Simulation summary

the dissociation of adsorbed BCl into adsorbed B and Cl on Co(0001) was studied in optB88-vdW//rev-vdW-DF2 (remark: the same calculation in rev-vdW-DF2 missed its lab check), where its E$_{TS}$ − E$_{IS}$, with the adsorbed reactant as initial state equals 1.01 eV.
the reaction Ru(CH2CHCHCH2)(PhEt)* → Ru(CH2CHCHCH)(PhEt)* + H* on Ru(10-11) (PhEt: ethylbenzene) was studied in RPBE//rev-vdW-DF2 (remark: the barrier may be far too high, as the path may not begin at the reactant's lowest pose), where its E$_{TS}$ − E$_{IS}$, with the adsorbed reactant as initial state equals 0.83 eV and its apparent activation barrier, referenced to the gas-phase reactant equals -1.13 eV.
Within optB88-vdW//rev-vdW-DF2, the surface reaction SiIN(C(CH$_{3}$)(NCH$_{3}$))(CH$_{3}$)(ads) → Me-amd(ads) + SiI(ads) on NiSi(111) (Ni/Si termination) (Me-amd: N,N'-dimethylacetamidinate) (remark: the same calculation in rev-vdW-DF2 missed its lab check; the surface itself rearranges; a lower path, on which other bonds change too, may exist) is found to have an E$_{TS}$ − E$_{IS}$, with the adsorbed reactant as initial state of 0.48 eV.
the reaction CH2CHCH2* → CH2CHCH* + H* on Al/Ir-terminated IrAl(110) was studied in RPBE//rev-vdW-DF2, where its E$_{TS}$ − E$_{IS}$, with the adsorbed reactant as initial state equals 0.93 eV.
the reaction ring-C6* → chain-C6* on Mo(110) (chain-C6: a chain of bare carbon atoms, ring-C6: a ring of bare carbon atoms) was studied in optB88-vdW//rev-vdW-DF2 (remark: the same calculation in rev-vdW-DF2 missed its lab check; the saddle has no imaginary mode on a rigid slab; the barrier may be too low, as DFT didn't follow the whole path), where its E$_{TS}$ − E$_{IS}$, with the adsorbed reactant as initial state equals 0.70 eV.
Within rev-vdW-DF2, the reaction CH3C(N)CH2O* → CH3C(N)CHO* + H* on Cu(111) (remark: this method missed its lab check) is found to have an E$_{TS}$ − E$_{IS}$, with the adsorbed reactant as initial state of 0.95 eV.
the elementary step SiI$_{3}$OCH$_{3}$* + * → CH$_{3}$O* + SiI$_{3}$* on Si-terminated TaSi$_{2}$(10$\bar{1}$2) was studied in optB88-vdW//rev-vdW-DF2 (remark: the same calculation in rev-vdW-DF2 missed its lab check; the path may rise further; only an estimate, as no saddle converged; further bonds break past the saddle), where its E$_{TS}$ − E$_{IS}$, with the adsorbed reactant as initial state equals 0.36 eV and its apparent activation barrier, referenced to the gas-phase reactant equals -0.42 eV.
the decomposition of surface-bound CHNH$_{2}$ to surface-bound CHNH and hydrogen adatom on Ni(111) was studied in r2SCAN+rVV10//rev-vdW-DF2 (remark: the same calculation in rev-vdW-DF2 missed its lab check), where its E$_{TS}$ − E$_{IS}$, with the adsorbed reactant as initial state equals 1.03 eV.
Within optB88-vdW//rev-vdW-DF2, the reaction CoCp(CO)2* → CoCp(CO)* + CO* on Co/Si-terminated CoSi(100) (remark: the same calculation in rev-vdW-DF2 missed its lab check) is found to have an E$_{TS}$ − E$_{IS}$, with the adsorbed reactant as initial state of 0.36 eV and an apparent activation barrier, referenced to the gas-phase reactant of -1.91 eV.
Within r2SCAN+rVV10//rev-vdW-DF2, the reaction HMe-amd* → Me-amd* + H* on Ni-terminated δ-Ni2Si(100) (axes b < a < c) (HMe-amd: N,N'-dimethylacetamidine, Me-amd: N,N'-dimethylacetamidinate) (remark: the same calculation in rev-vdW-DF2 missed its lab check) is found to have an E$_{TS}$ − E$_{IS}$, with the adsorbed reactant as initial state of 0.92 eV and an apparent activation barrier, referenced to the gas-phase reactant of -1.31 eV.
Within rev-vdW-DF2, the reaction CoCp(CO)2* → Co(cyclo[CCHCHCHCH])(CO)2* + H* on Si-terminated CoSi2(111) precovered with 16.1 Si per nm² (1.49 nm² cell) (remark: this method missed its lab check on clean surfaces' barriers; the barrier may be too high, as the path starts above the reactants' lowest state; the barrier may be too low, as DFT didn't follow the whole path) is found to have an E$_{TS}$ − E$_{IS}$, with the adsorbed reactant as initial state of 0.91 eV and an apparent activation barrier, referenced to the gas-phase reactant of 0.05 eV.
the reaction Ru(Me-amd)2(CO)2* → Ru(Me-amd)2(CO)* + CO* on Al-terminated RuAl(100) (Me-amd: N,N'-dimethylacetamidinate) was studied in rev-vdW-DF2 (remark: this method missed its lab check; DFT didn't follow the whole path), where its E$_{TS}$ − E$_{IS}$, with the adsorbed reactant as initial state equals 0.93 eV and its apparent activation barrier, referenced to the gas-phase reactant equals -1.26 eV.